LDA run on rutile tin(IV) oxide (space group P42/mnm), -2.25% equibiaxial strain in (100), other strain components zero finished: calculated Eg = 1.6 eV [experimental value: SnO2 (P42/mnm): band gap 3.6 eV (n-type)]